Computed values

Crystal & System & Method & Remark & Fermi level, counted upwards from the conduction band minimum, at which the ion takes two electrons and parts into a neutral O vacancy and a distant ion (charge +1) [eV] \\
\hline
substitutional chlorine impurity (Cl_O) in an amorphous oxide of In and Zn in the atomic ratio 1:2 & O site originally coordinated by two Zn at 1.96 and 2.03 Å and two In at 2.06 and 2.46 Å & DD-PBE0 & a learned potential made the glass; not checked against measurements; one site in one model; includes a lasting rearrangement of the glass & 0.25 \\